Mo3W3Ir4Ni2 in Imm2 was studied in r2SCAN, where its density of states within about 0.4 eV of the Fermi level equals 0.749 states/eV per atom and its energy of mixing from Mo3Ir2Ni and W3Ir2Ni in the P-6m2 structure equals 0.966 meV/atom.
Within r2SCAN+SOC, Ge5 Sb3 in Pm-3m, #221 (remark: doubtful) is found to have a density of states within about 0.4 eV of the Fermi level of 0.465 states/eV per atom.
Within PBEsol, HfNb2Mo8 in C2/m is found to have a density of states within about 0.4 eV of the Fermi level of 0.590 states/eV per atom, a shear modulus (Hill average) of 99.96 GPa, a Young's modulus (Hill average) of 263.4 GPa, a Poisson's ratio (Hill average) of 0.318, a longitudinal speed of sound in a polycrystal of 5.928 km/s and a transverse speed of sound in a polycrystal of 3.064 km/s.
Within SOGGA, C2 Hf4 Sb1 Zn1 in P-6m2, #187 is found to have a density of states within about 0.4 eV of the Fermi level of 0.468 states/eV per atom.